{"compound": "tetragonal Ba2ZrTe2S2", "space_group": "I4/mmm, No. 139", "system": "at 300 K", "method": "r²SCAN+rVV10", "median free path (heat carriers) [nm]": 11, "median speed (heat carriers) [km/s]": 2.1, "median lifetime (heat carriers) [ps]": 7.4}
{"compound": "bcc iron", "system": "at 300 K", "method": "DFT-r2SCAN", "remark": "metallic, and in good metals electrons carry most of the heat; the lattice part leaves out scattering by electrons, so may be too high", "electronic thermal conductivity by Wiedemann Franz at 300 K (PBEsol) [W/(m K)]": 120, "lattice thermal conductivity [W/(m K)]": 120, "isotopically pure lattice thermal conductivity [W/(m K)]": 130, "lattice thermal conductivity in 100 nm grains [W/(m K)]": 70, "lattice thermal diffusivity [mm²/s]": 36, "isochoric heat capacity [MJ/(m³ K)]": 3.21, "heat capacity weighted anharmonic linewidth percent of frequency": 0.27, "expt.": "thermal conductivity 80 W/(m K) (ferrite)"}